Simulation summary

ordered Mg₀.₂₅Cd₀.₇₅B₂ [No. 191] | r²SCAN | ΔH_f: 0.34 eV/atom
TaPtSi [No. 186] | r2SCAN+rVV10 | ΔH_f: -0.55 eV/atom
Zr2NbMo5 [C2/m] | HSE | ΔH_f: 0.10 eV/atom
Rb₂LiIrI₆ [No. 164] | LDA (remark: doubtful: it includes the strain energy of another functional's geometry) | ΔH_f: -1.17 eV/atom
Zr₂Ni₄ZnAl [No. 164] | BEEF-vdW | ΔH_f: -0.52 eV/atom
WRh₂Al₃ [No. 123] | LDA (remark: doubtful: it includes the strain energy of another functional's geometry) | ΔH_f: -0.64 eV/atom
BeCdSi₂As₄ [No. 82] | PET-OMAD-S (machine-learned potential) | ΔH_f: -0.12 eV/atom
ordered Sn₀.₅Ge₀.₅Te₁.₇₅Se₀.₂₅ [No. 1] | PET-MAD-S 1.6 (machine-learned potential) | ΔH_f: -0.12 eV/atom
Ca₃As₂ [No. 164] | GGA-PBEsol | ΔH_f: -1.15 eV/atom
AuGeAs [No. 156] | LDA+SOC (remark: doubtful: it includes the strain energy of another functional's geometry) | ΔH_f: 0.08 eV/atom
LiNbOsSi [F-43m] | GGA-PBEsol | ΔH_f: -0.49 eV/atom
MnGa₂S₂O₂ [No. 5] | r²SCAN (remark: not the ground state) | ΔH_f: -1.42 eV/atom
Cu2CaCl4 [P-42m] | PET-OMAD-S (machine-learned potential) | ΔH_f: -1.20 eV/atom
ordered Ge₀.₈₇₅Si₀.₁₂₅ [No. 8] | GGA-PBEsol | ΔH_f: 0.00 eV/atom
Ba₂NaIn [No. 225] | r²SCAN | ΔH_f: -0.29 eV/atom
Ni3PdAg [C2/c] | HSE (remark: doubtful: the cell isn't fully relaxed) | ΔH_f: -0.09 eV/atom
Ti₂Zn₂Sn [No. 65] | GGA-PBEsol | ΔH_f: -0.27 eV/atom
Al4S2Te3Se [P1] | SCAN+rVV10 | ΔH_f: -0.80 eV/atom
Pd₅InAs [No. 123] | HSE (remark: doubtful: it includes the strain energy of another functional's geometry) | ΔH_f: -0.70 eV/atom
GaAl₂P₂N [No. 44] | r²SCAN | ΔH_f: -0.63 eV/atom
ordered In₀.₂₅Ga₀.₅Al₀.₂₅P [No. 25] | GGA-PBEsol | ΔH_f: -0.39 eV/atom
MnAu₂ [No. 139] | MACE-MPA-0 (machine-learned potential) | ΔH_f: -0.14 eV/atom
Cd₃Ga₃Bi₃SeS₂ [No. 8] | r²SCAN | ΔH_f: -0.39 eV/atom
Pt₄AgTi₅ [No. 47] | HSE | ΔH_f: -0.75 eV/atom